First-principles data

Sr3Ca5Mn7TiO24 (Cm)
functional: r2SCAN+U
electron mass (along c): 0.35 m_e
electron mass (along a): 0.67 m_e
electron mass (along b): 0.67 m_e

triclinic PdTi6N (P-1, No. 2)
functional: r2SCAN
resistivity times mean free path along worst axis: 25.5 ×10⁻¹⁶ Ω m²

tetragonal Pt6Rh2Ta (P42/mnm, No. 136)
functional: r2SCAN
interband ε2 (3 eV): 24
interband ε2 (5 eV): 6.6

monoclinic Ga2RhSr2 (C2/m, No. 12)
functional: r2SCAN
states at the Fermi level per eV per atom of its element (Sr 4d): 0.39
states at the Fermi level per eV per atom of its element (Rh 4d): 0.47
states at the Fermi level per eV per atom of its element (Ga 4s): 0.031
states at the Fermi level per eV per atom of its element (Ga 4p): 0.60

Ca3Pa2PuN6 (C2/m)
functional: r2SCAN
nearest neighbours (Pa–N): 2.26 Å
nearest neighbours (Pu–N): 2.48 Å
nearest neighbours (Ca–N): 2.51 Å

tetragonal InZnPt2Sr (I-4m2, No. 119)
functional: r2SCAN
shear modulus: 24.0 GPa
Young's modulus: 66.4 GPa
Poisson ratio: 0.38
density: 10.2 g/cm³
hydrostatic bulk modulus: 90.8 GPa
universal anisotropy index: 0.21

tetragonal Ag2Ca4O (I4/mmm, No. 139)
functional: r2SCAN
nearest neighbours (Ca–O): 2.33 Å
nearest neighbours (Ca–Ag): 3.03 Å

triclinic CoZnO3 (P-1, No. 2)
functional: r2SCAN+U
elastic constant (C24): 14.3 GPa
elastic constant (C25): -13.3 GPa
elastic constant (C26): 3.7 GPa
elastic constant (C34): 0.0 GPa
elastic constant (C35): -11.5 GPa
elastic constant (C36): -2.6 GPa

monoclinic AlMgBa (C2/m, No. 12)
functional: r2SCAN
quadrupole coupling size (Mg): 3.44 MHz
highest NQR line (Mg): 0.912 MHz
field gradient Vzz (Al): -0.90 ×10²¹ V/m²
field gradient's asymmetry (Al): 0.73
quadrupole coupling size (Al): 3.19 MHz
highest NQR line (Al): 0.882 MHz

Tl3BiSc2Te6 (C2/m)
functional: r2SCAN+rVV10
electrons per atom (filled shells, Sc 3d): 1.6
band centre from the valence band top (filled shells, Sc 3d): -2.80 eV
electrons per atom (filled shells, Te 5s): 1.8
band centre from the valence band top (filled shells, Te 5s): -11.48 eV
electrons per atom (filled shells, Te 5p): 4.5
band centre from the valence band top (filled shells, Te 5p): -2.95 eV

triclinic SnZr3Sc (P-1, No. 2)
functional: r2SCAN
nearest neighbours (Zr–Zr): 3.03 Å
nearest neighbours (Sc–Sc): 3.05 Å
nearest neighbours (Zr–Sn): 3.07 Å

triclinic Pt2Pd8Mo (P-1, No. 2)
functional: r2SCAN
mean Bader charge (Mo): 1.17 e
mean Bader charge (Pd): -0.06 e
mean Bader charge (Pt): -0.33 e

monoclinic ordered Rb0.5K1.5AgAs (Pm, No. 6)
functional: r2SCAN+rVV10
energy above hull: 4 meV/atom
cohesive energy: 2.48 eV/atom
density: 3.96 g/cm³

hexagonal SnRhMn (P63/mmc, No. 194)
functional: r2SCAN
sizes of spin moments (with spin-orbit coupling, Mn): 4.05 μB
sizes of spin moments (with spin-orbit coupling, Rh): 0.22 μB
net spin moment (with spin-orbit coupling): 4.20 μB per formula unit

monoclinic lanthanum yttrium sulfide (LaYS3) (P21/m, No. 11)
functional: r2SCAN+rVV10
volume: 25.0 Å³ per atom

cubic Co10MnB3 (Fm-3m, No. 225)
functional: r2SCAN
remark: metallic, and in good metals electrons carry most of the heat
bulk over shear modulus: 2.18
longitudinal sound speed: 6.42 km/s
transverse sound speed: 3.42 km/s
mean sound speed: 3.82 km/s
Debye temperature: 529 K
minimum lattice thermal conductivity: 1.6 W/(m K)

orthorhombic PrPS (Pnma, No. 62)
functional: r2SCAN
electron density of states mass: 0.33 m_e
effective density of conduction states at 300 K: 4.7e+18 per cm³
distance to the next conduction band: 0.32 eV
hole mass: 2.4 m_e
hole density of states mass: 3.5 m_e
effective density of valence states at 300 K: 1.6e+20 per cm³

Ba2MgAu4In3 (P-4m2)
functional: r2SCAN
electrons per atom (filled shells, In 5p): 2.6
band centre from the Fermi level (filled shells, In 5p): -2.54 eV

tetragonal ordered CaPt2Sn0.5Si1.5 (P-4m2, No. 115)
functional: r2SCAN
reflectance (450 nm): 48 %
reflectance (550 nm): 61 %
reflectance (633 nm): 65 %
reflectance (650 nm): 64 %

monoclinic molybdenum dibromide dioxide (MoO2Br2) (Cc, No. 9)
functional: HSE06
calculated least direct gap: 2.14 eV
calculated band gap with spin-orbit coupling: 1.98 eV
calculated least direct gap with spin-orbit coupling: 2.00 eV

monoclinic Ga3CuZr2 (Cm, No. 8)
functional: r2SCAN
resistivity times mean free path along worst axis: 31.3 ×10⁻¹⁶ Ω m²

Na3OsO4(OH)2 (P21/m)
functional: r2SCAN
Neel temperature: 9.7 K
mean field temperature: 17 K
Curie Weiss temperature: -4.5 K
magnon bandwidth: 12 meV
fastest magnon speed: 5.0 km/s
slowest magnon speed: 0.70 km/s

monoclinic CaSbO2Br (P21/m, No. 11)
functional: r2SCAN
mean Bader basin volume (Ca): 12.8 Å³
mean Bader basin volume (Sb): 21.6 Å³
mean Bader basin volume (O): 15.0 Å³
mean Bader basin volume (Br): 37.1 Å³

Na2HgZnF8 (P-1)
functional: r2SCAN
net moment: 0.00 μB per atom

orthorhombic Ga3Mg5La (Cmcm, No. 63)
functional: r2SCAN
electrons per atom (filled shells, Ga 4p): 3.4
band centre from the Fermi level (filled shells, Ga 4p): -2.03 eV

trigonal PtAgCsBr6 (P312, No. 149)
functional: HSE06
calculated least direct gap: 2.17 eV
calculated band gap with spin-orbit coupling: 2.14 eV
calculated least direct gap with spin-orbit coupling: 2.17 eV

orthorhombic AlGaSe3 (Cmc21, No. 36)
functional: r2SCAN+rVV10
bulk modulus: 39 GPa

tetragonal BiPb3Pt (P42/mnm, No. 136)
functional: r2SCAN+rVV10
mean Bader basin volume (Pt): 22.3 Å³
mean Bader basin volume (Pb): 28.0 Å³
mean Bader basin volume (Bi): 28.9 Å³

cubic ordered Ga0.25Al0.75Sb (P-43m, No. 215)
functional: r2SCAN+rVV10
volume: 29.0 Å³ per atom

rhombohedral AuIr2Sc4 (R-3m, No. 166)
functional: r2SCAN
permittivity at 633 nm (ε1): 1.8
permittivity at 633 nm (ε2): 18

SrHCl3 (P21/c)
functional: r2SCAN
energy above hull: 23 meV/atom
cohesive energy: 3.53 eV/atom
density: 2.70 g/cm³

hexagonal PdCaSb (P-6m2, No. 187)
functional: r2SCAN
nearest neighbours (Pd–Sb): 2.66 Å
nearest neighbours (Ca–Pd): 3.27 Å